Hf(HBr)(NH2)Br2 adsorbed on Hf/N-terminated HfN(100) / rev-vdW-DF2 (remark: a structure isn't fully relaxed; a bond is so stretched that an adsorbate may be little more than its pieces; some starts fell apart, so it may be short-lived) / d_N–H of the adsorbed species: 1.02 Å